{"compound": "Nb6C", "space_group": "P-1", "method": "r2SCAN", "net magnetization [Bohr magnetons per atom]": 0.00}
{"compound": "U2NiIr3", "space_group": "P6_3/mmc, No. 194", "method": "r2SCAN", "net magnetization [Bohr magnetons per atom]": 0.61}
{"compound": "CaY2OTe3", "space_group": "Imm2", "method": "r2SCAN+rVV10", "net magnetization [Bohr magnetons per atom]": 0.00}
{"compound": "BiAlO4", "space_group": "I41md", "method": "r2SCAN+rVV10", "net magnetization [Bohr magnetons per atom]": 0.00}